[r2SCAN with HSE06 band edges] largely disordered Al3Zr electrode on amorphous Al2O3, interfacial oxygen 7 nm⁻² (remark: a learned potential made the glass; doubtful): p-type Schottky barrier height = 5.106 eV
[r2SCAN+rVV10 with HSE06 band edges] film of monoclinic Nb2Se3(10-1) on orthorhombic Bi2S3(100) (remark: this method failed a lab check: a barrier's change between two metals on one substrate): p-type Schottky barrier height = 1.50 eV
[r2SCAN with HSE06 band edges] largely disordered AlZn electrode on amorphous HfO2, interfacial oxygen 4.5 nm⁻² (remark: a learned potential made the glass; doubtful): p-type Schottky barrier height = 4.265 eV
[r2SCAN with hybrid band edges] amorphous Si0.5Ta0.5O1.93N0.21 on GaN (remark: a learned potential made the glass): valence band step from Si0.5Ta0.5O1.93N0.21 to GaN = 1.297 eV